{"compound": "trigonal Hf8C3N3S2", "space_group": "No. 164", "system": "neutral V_N (site 2 of 2), 48-site supercell, all Δμ = 0 relative to the elemental phases", "method": "PET-OMAD-S (machine-learned potential)", "defect formation energy [eV]": 3.29}
{"compound": "tetragonal WRh4Pt4(100) slab", "space_group": "No. 139", "system": "8.2 Å thick", "method": "r2SCAN meta-GGA", "average nearest-neighbour interatomic distance [Å]": 2.655, "film thickness (nucleus to nucleus) [Å]": 6.769, "separation of the closest pair of atoms [Å]": 2.611}
{"compound": "orthorhombic Eu2BiSb2", "space_group": "No. 71", "method": "DFT (PBEsol)", "average DOS within approximately ±0.4 eV of the Fermi level [states/eV per atom]": 2.818, "near-EF spin polarization [%]": 87.40, "maximum site-projected spin moment [μ_B]": 6.523}
{"compound": "Ti2TlInSn2", "space_group": "Pm", "method": "r2SCAN meta-GGA", "density ρ [g/cm^3]": 8.513, "average nearest-neighbour interatomic distance [Å]": 2.913, "mean separation ⟨d⟩ between indium and its 12 closest neighbors [Å]": 3.171, "mean separation ⟨d⟩ between thallium and its 12 closest neighbors [Å]": 3.171}
{"compound": "monoclinic MgZn6O7", "space_group": "No. 8", "system": "neutral V_O (site 2 of 7), 28-site supercell, all Δμ = 0 relative to the elemental phases", "method": "r2SCAN meta-GGA", "defect formation energy [eV]": 4.60}
{"compound": "AuBiOS", "space_group": "Cmme", "method": "r2SCAN meta-GGA", "average DOS within approximately ±0.4 eV of the Fermi level [states/eV per atom]": 0.038}
{"compound": "monoclinic Cs2Li3I5(010) slab", "space_group": "No. 12", "system": "9.3 Å thick", "method": "r2SCAN+D3(BJ)-ATM", "ionization energy [eV]": 5.98}
{"compound": "CdI2", "system": "ultrathin sheet", "method": "HSE06 hybrid DFT", "ionization energy [eV]": 7.05}